Ca2CuAu6 (P-3m1)
functional: DFT-r2SCAN
3d-projected electron count per Cu site in the occupied bands: 9.8
occupied Cu 3d band center relative to the Fermi level: -2.66 eV
5d-projected electron count per Au site in the occupied bands: 9.8
occupied Au 5d band center relative to the Fermi level: -4.66 eV

Ca5Cu2Au (I4/mcm)
functional: DFT-r2SCAN
3d-projected electron count per Cu site in the occupied bands: 9.9
occupied Cu 3d band center relative to the Fermi level: -3.07 eV
5d-projected electron count per Au site in the occupied bands: 9.9
occupied Au 5d band center relative to the Fermi level: -4.61 eV